Calculated properties

## amorphous InGaZnO4 of low density (4.75 g/cm³), O atom (bonded to 1 In, 1 Ga and 2 Zn; 3.14 Å from the defect) at an O vacancy holding two H (charge 0; as two H on metals; the missing O was bonded to 2 In and 1 Ga; nearest metals Ga at 1.9 Å, In at 2.3 Å, In at 2.3 Å, In at 3.5 Å and Zn at 4.0 Å)
LAK on r2SCAN geometries results
remark: such values missed their lab check; a learned potential made the glass
oxygen-17 quadrupolar coupling C_Q: -3.18 MHz